Calculated properties

Formula; Symmetry; Functional; Remark; Result
SnGe₄S₂Te₃; I4mm; DFT-HSE06; doubtful: it includes the strain energy of another functional's geometry; E_f -0.03 eV atom⁻¹
Ti2MnRu3; P4/mmm; mBEEF; -; magnetic moment per atom 0.60 μB per atom